Crystal; Symmetry; System; Method; WF [eV]
Mo3Cr; P4/mmm; (110) surface, 8.7 Å film; HISS; 4.8
Nb2RhCo (110) surface; P4/mmm, no. 123; 4.0-Å-thick slab; PBEsol; 4.2
ScIrGa (100) surface; Pnma, no. 62; 6.3-Å-thick slab; optB86b-vdW; 3.4
LaPd4Sn2 (100) surface; P4_2/mnm, no. 136; 4.0-Å-thick slab; HSE06; 4.4